Crystal & System & Functional & Remark & Result \\
\hline
Si₃N₄(0001) (β phase, NH₂: 6.0 nm⁻², NH: 6.0 nm⁻²) & surface N atom (bonded to 2 H and Si, and to Si of the adsorbate; donating an H bond to N; level with the adsorbate-free surface's top heavy atom) beside intact adsorbed SiF2, 0.67 nm⁻² coverage & r2SCAN ΔSCF on r2SCAN+rVV10 geometries & its lab check passed, but had no case like this; at best metastable, as a reacted form is lower & binding energy Eb of the nitrogen 1s level with respect to the vacuum level of the surface without adsorbates (calibrated to one measured line) 403.01 eV; N 1s BE shift from the substrate signal 2.59 eV; initial-state contribution to the N 1s core-level shift relative to the substrate peak 1.90 eV; final-state component of the N 1s CLS (referenced to the substrate line) 0.69 eV \\
silanol-terminated SiO₂ (α-cristobalite, (101) face) with 4.9 single ≡Si–OH sites per nm² & N atom (in C6H18HfN3OZn; bonded to 2 C and Hf; one of 2 alike) of the adsorbed product of the step Zn-O-H* + Hf(NMe2)4 → Zn-O-Hf(NMe2)3* + HNMe2 (earlier: ZnMe2 binds at O-H and loses Me as CH4, then H2O replaces the grafted group's Me with OH, releasing CH4), 0.61 nm⁻² coverage & HSE06 ΔSCF on r2SCAN+rVV10 geometries & its lab check passed, but had no case like this; the product may have lower forms & binding energy Eb of the nitrogen 1s level with respect to the vacuum level of the surface without adsorbates (calibrated to one measured line) 403.71 eV \\